Within SOGGA, orthorhombic Ni₂Ru₃Fe₃Co₈ (Fmm2) (remark: doubtful: it includes the strain energy of another functional's geometry) is found to have an alloy formation enthalpy from the P4̄m2 parent compounds Co₄Fe₃Ni and Co₄Ru₃Ni of 26.29 meV atom⁻¹.
Within HSE12s, orthorhombic Ni₂RuFe₅Co₈ (Fmm2) (remark: doubtful: it includes the strain energy of another functional's geometry) is found to have an alloy formation enthalpy from the P4̄m2 parent compounds Co₄Fe₃Ni and Co₄Ru₃Ni of -66.81 meV atom⁻¹.